Q: What does r2SCAN give for Zn2CdMgTe4 (R3m)?
A: The lattice constant a is 4.455 Å and the c-axis lattice parameter is 43.98 Å.

Task: estimate the r2SCAN result for Y5LaSb4As2 (P1).
Answer: formation enthalpy -1.53 eV/atom

Q: What does r2SCAN give for tellurium-site bromine in Ca2TeCl2 (P-3m1) (sublattice concentration 1/6)?
A: The substitutional energy is 0.95 eV.

Task: estimate the HSE06 result for GaAgMgCaSe4 (I-4).
Answer: directional harmonic mean hole mass ⟨1/mh*⟩⁻¹ 1.927 mₑ, polycrystalline shear modulus in the Voigt-Reuss-Hill approximation 11.59 GPa, Young's modulus E in the Hill approximation 32.03 GPa, alloy formation enthalpy from the I-42m parent compounds Mg2AgGaSe4 and Ca2AgGaSe4 -1.745 meV/atom, Poisson's ratio (Voigt–Reuss–Hill average) 0.382 and polycrystalline P-wave velocity 3.824 km/s

Task: estimate the HISS result for GaAlCu4Au2Mg8 (P2/m).
Answer: DOS within ~0.4 eV of EF 0.239 states/eV per atom

Task: estimate the mBEEF result for NiCoTi2 (Amm2) (remark: doubtful: it includes the strain energy of another functional's geometry).
Answer: formation enthalpy -0.41 eV/atom

Task: estimate the rev-vdW-DF2 result for a sheet of 2H-VS2 (P63/mmc) (3 layers).
Answer: DOS within ~0.2 eV of EF 0.505 states/eV per atom, spin polarization ratio near the Fermi energy -29.44 % and highest spin magnetic moment among all atomic sites 0.757 μ_B

Q: What does HSE06 give for the (100) surface of BaMgAsF (P4/nmm) (8.7 Å film)?
A: The E_surf is 0.74 J/m².